Al vacancy near the interface of pseudomorphic Al0.25Ga0.75N on GaN(0001), 6.1 Å inside Al0.25Ga0.75N, measured from interface 2 with the N-polar (000-1) face of GaN, bonded to 4 N; DFT (r2SCAN) (remark: one site in one model; a metastable level in HSE06; the defect moves or rebonds away from this site; the same calculation in HSE06 missed its lab check); thermodynamic charge-state transition energy (+3/+2) from the valence band top of GaN 0.31 eV
Ga dangling bond with N_3 back-bonding and an added H, near the Si3N4/GaN interface on the polar faces, in the GaN, 0.6 Å away from interface 1 with Si3N4, gallium face (0001); DFT (r2SCAN) (remark: one site in one model; one charge is only metastable; a lower structure may be missing; the passivant doesn't stay bonded at the defect; a form with H as a separate proton is probably lower; the defect moves or rebonds away from this site; the same calculation in HSE06 missed its lab check); thermodynamic charge-state transition energy (0/-2) from the valence band top of GaN 2.53 eV
interstitial H atom near the interface of Al2SiO5 with GaN(0001), Ga-polar (0001) GaN/Al2SiO5 interface #1, site 1.8 Å into GaN, 1-fold coordinated to N at q = +1, 1-fold to Ga at q = -1; hybrid DFT (HSE06) (remark: one site in one model; one charge is only metastable; the H stays a proton, with its electrons on the stack's own atoms; this method missed its lab check); thermodynamic charge-state transition energy (+1/0) from the valence band top of GaN 3.31 eV; thermodynamic transition level (+1/0), energy below the conduction band edge of GaN -0.10 eV; ε(+1/0) − E_VBM, a-Al2SiO5 4.10 eV; trap depth below the conduction band of amorphous Al2SiO5, +1/0 transition 1.62 eV
O-vacancy defect near the interface between Al2O3 and GaN(0001), depth 4.8 Å in a-Al2O3 from interface 1 with the Ga face (0001) of GaN; HISS (remark: one site in one model; a lower state of another sort isn't counted; a lower structure may be missing; the same calculation in HSE06 missed its lab check); thermodynamic charge-state transition energy (+2/0) from the valence band top of GaN 2.59 eV
Ga vacancy near the SiO2/GaN(1-100) interface, 4.3 Å into the GaN from interface 2, site bonded to 4 N; HISS (remark: one site in one model; the same calculation in HSE06 missed its lab check); thermodynamic charge-state transition energy (0/-1) from the valence band top of GaN 1.79 eV; thermodynamic charge-state transition energy (-1/-2) from the valence band top of GaN 2.34 eV; thermodynamic charge-state transition energy (-2/-3) from the valence band top of GaN 2.89 eV